Simulation summary

reaction MoH2Cp2* → MoH2(cyclo[CCHCHCHCH])(Cp)* + H* on Si-terminated tetragonal MoSi2(112) precovered with 19.4 Mo per nm², surface cell area 1.65 nm² by r2SCAN+rVV10//rev-vdW-DF2 (remark: the same calculation in rev-vdW-DF2 missed its lab check on clean surfaces' barriers; the clean surface's value is doubtful; it binds differently on the clean surface) -> transition-state energy relative to that on the clean surface, both referenced to the gas phase -4.31 eV
InGaZnO4 (amorphous, 6.9 surface OH per nm²), Cl atom (in Cl2HOSi; bonded to Si; one of 2 alike) of the adsorbed product of the step O-SiCl3* + H2O → O-SiCl2(OH)* + HCl (earlier: SiCl4 binds at O-H and loses Cl as HCl), surface concentration Γ = 0.86 nm⁻² by r2SCAN ΔSCF on r2SCAN+rVV10 geometries (remark: its lab check passed, but had no case like this; one small patch, and a learned potential made the glass; the surface is metastable, as it has a lower form; the product may have lower forms) -> Cl 2p3/2 core ionization energy (relative to the vacuum level of the surface with no adsorbate, calibrated using one experimental peak) 205.03 eV
the reaction MoO2Br2* → MoOBr2* + O* on Mo(321) precovered with 10.8 H per nm², 1.11 nm² cell by optB88-vdW//rev-vdW-DF2 (remark: the same calculation in rev-vdW-DF2 missed its lab check on clean surfaces' barriers; further bonds break past the saddle) -> transition-state energy relative to the gas-phase reactant -4.29 eV, transition-state energy relative to that on the clean surface, both referenced to the gas phase 1.87 eV
heavily doped InSb (F-43m) with 3.12% substitution of In by Mg ([Mg] = 4.5×10²⁰ cm⁻³), neutral dopants in a periodic supercell, lattice constants fixed at the undoped r2SCAN+rVV10 values, without SOC by HSE06 on r2SCAN geometries (remark: this method missed its lab check) -> blue shift of the absorption edge 0.444 eV, optical effective mass of the valence-band holes 0.377 m_0, bare free-carrier plasmon energy 1.28 eV
amorphous SiO2 with 4.1 OH per nm², band of the Si-O stretch of OH bonded to Si (mixed with the bend of OH bonded to Si; motion of the slab's own bonds; the higher in wavenumber of 2 such; one mode per cell) at the reacting site after the step O-H* + SiMe3(OEt) → O-SiMe2(OEt)* + CH4, 1.5 nm² cell by PBEsol (remark: one small patch, and a learned potential made the glass; the product may have lower forms) -> average length of the stretching bonds 1.606 Å
SiH4(ads) → SiH3(ads) + H(ads) over Cl-precovered (8.2 per nm²) Ru/Si-terminated RuSi(110) of the CsCl type, surface cell area 0.97 nm² by r2SCAN+rVV10//rev-vdW-DF2 (remark: the same calculation in rev-vdW-DF2 missed its lab check on clean surfaces' barriers; the surface itself rearranges; the layer rearranges into a lower form than its reference; the layer has a lower arrangement that the search missed; the layer rearranges into a higher form than its reference, and a lower one may exist; the search may have missed a lower arrangement of the layer) -> activation energy of the reverse reaction from the separately adsorbed products 0.52 eV
amorphous Si3N4 with 4.3 F and 4.3 NH per nm², etch step (*N)SiF3 + Cl(g) → *N• + SiClF3(g) (Cl• breaking the last Si-N back bond, from the Si side; once the site has reacted with 2 HF), Si site, starting bonds (Å): F 1.57, F 1.58, F 1.58, N 1.67, cell 1.16 nm² by r2SCAN+rVV10 (remark: not checked against measurements; its edge-sharing tetrahedra may be unusually reactive; one patch of a glass that a learned potential made; one site of one small amorphous model; the surface is metastable, as it has a lower form; without the halogen atom's spin-orbit coupling) -> reaction energy ΔE = E(separated products) − E(separated reactants) 0.33 eV
amorphous oxide of In and Ga in the atomic ratio 1:2, Ga atom (bonded to 4 O; 3.92 Å from the defect) at an O vacancy (charge 0; the missing O was bonded to 3 Ga; nearest metals Ga at 1.6 Å, Ga at 1.7 Å, Ga at 2.3 Å, Ga at 2.9 Å and Ga at 3.1 Å) by r²SCAN (remark: such values missed their lab check; a learned potential made the glass) -> ⁷¹Ga quadrupolar coupling constant C_Q -31.1 MHz, EFG asymmetry parameter η 0.86